crystal	symmetry	case	theory	remark	result
monoclinic hafnium oxide	-	Sr_Hf-S_O complex, charge -1, spin 1/2, on the O site with 3 Hf at a mean 2.08 Å, about C1 symmetry, nucleus: O with 3 Hf at 2.06 to 2.25 Å and 1 S at 2.33 Å, 2.33 Å from the atom with the most spin	HSE	this charge is never the stable one	¹⁷O isotropic hyperfine coupling constant -58.7 MHz; ¹⁷O anisotropic HFCC A_aniso (A∥ = A_iso + 2A_aniso) -47.5 MHz; nuclear quadrupole coupling constant of ¹⁷O -3.07 MHz; asymmetry of the EFG tensor 0.29; site spin magnetisation (Voronoi-cell integration) 0.281 electrons; s contribution to the site's PAW-sphere spin magnetisation 0.009 electrons
monoclinic ZrO2	P21/c	Ge on Zr's site next to a vacancy of O, charge +1, spin 1/2, on the O site with 3 Zr at a mean 2.09 Å, about C1 symmetry, nucleus: O with 3 Zr at 2.04 to 2.21 Å, 2.81 Å from the atom with the most spin	PBEsol on HSE06 geometries	this charge is never the stable one	¹⁷O isotropic hyperfine coupling constant -25.9 MHz; ¹⁷O anisotropic HFCC A_aniso (A∥ = A_iso + 2A_aniso) -7.77 MHz; nuclear quadrupole coupling constant of ¹⁷O 1.04 MHz; site spin magnetisation (Voronoi-cell integration) 0.067 electrons
α-alumina	-	Zr_Al-Ca_Al complex, charge +2, spin 1, about C1 symmetry, nucleus: O with 3 Al at 1.87 to 1.94 Å, 1 O at 2.13 Å and 1 Ca at 2.14 Å, 2.13 Å from the atom with the most spin	HSE	-	¹⁷O isotropic hyperfine coupling constant -33.9 MHz; ¹⁷O anisotropic HFCC A_aniso (A∥ = A_iso + 2A_aniso) -36.8 MHz; nuclear quadrupole coupling constant of ¹⁷O -6.98 MHz; asymmetry of the EFG tensor 0.28; site spin magnetisation (Voronoi-cell integration) 0.441 electrons; s contribution to the site's PAW-sphere spin magnetisation 0.011 electrons
HfZrO4	Pc	Mg on Hf's site next to a vacancy of O, polar orthorhombic phase, Hf and Zr in alternate (001) planes, charge +1, spin 1/2, on the O site with 2 Hf and 1 Zr at a mean 2.11 Å, about C1 symmetry, nucleus: O with 2 Zr at 2.15 to 2.26 Å and 1 Mg at 2.21 Å, with the most spin	r²SCAN on HSE06 geometries	this charge is never the stable one; in a test radical the isotropic part was over 25% off the all-electron value	¹⁷O isotropic hyperfine coupling constant -91.2 MHz; ¹⁷O anisotropic HFCC A_aniso (A∥ = A_iso + 2A_aniso) -114 MHz